DFT results

HSE06 on r2SCAN geometries run on In-Ga-Zn oxide (amorphous, 3:1:1 metal atomic ratio), In atom (bonded to 5 O; 2.91 Å from the defect) at an O vacancy holding one H (charge -1; as H on metal; the missing O was bonded to 2 In, 1 Ga and 1 Zn; nearest metals Zn at 2.0 Å, Ga at 2.1 Å, In at 2.3 Å, In at 2.5 Å and In at 3.2 Å) (remark: such values missed their lab check, which had only other elements; a learned potential made the glass; it may ionize in a larger cell; metals trap two of the electrons, and in HSE06 such forms are almost never as stable as charge +1) finished: ¹¹⁵In NQCC (C_Q) = -110 MHz
HSE06 on r2SCAN geometries run on In-Ga-Zn oxide (amorphous, 4:1:1 metal atomic ratio), In atom (bonded to 6 O at 2.12 to 2.31 Å), quenched sample no. 6, free of defects (remark: such values missed their lab check, which had only other elements; a learned potential made the glass) finished: ¹¹⁵In NQCC (C_Q) = 147 MHz
LAK on r2SCAN geometries run on amorphous indium-zinc oxide (1:2 In:Zn), In atom (with a share of the trapped electrons; neighbours O at 2.11, 2.25 and 2.30 Å; nearest metal Zn at 2.88 Å; 2.44 Å from the defect) at interstitial H (charge -1; as a hydroxyl; nearest metals Zn at 2.3 Å, In at 2.4 Å, Zn at 2.5 Å, Zn at 2.6 Å and In at 3.1 Å) (remark: such values missed their lab check, which had only other elements; a learned potential made the glass; it may ionize in a larger cell; metals trap two of the electrons, and in HSE06 such forms are almost never as stable as charge +1; includes a lasting rearrangement of the glass) finished: ¹¹⁵In NQCC (C_Q) = -281 MHz, η_Q = 0.53
HSE06 on r2SCAN geometries run on amorphous indium-zinc oxide (5:1 In:Zn), In atom (bonded to 5 O; 3.45 Å from the defect) at an O vacancy (charge +2; the missing O was bonded to 3 In and 1 Zn; nearest metals Zn at 1.3 Å, In at 2.3 Å, In at 2.4 Å, In at 2.9 Å and Zn at 3.2 Å) (remark: such values missed their lab check, which had only other elements; a learned potential made the glass; includes a lasting rearrangement of the glass) finished: ¹¹⁵In NQCC (C_Q) = -172 MHz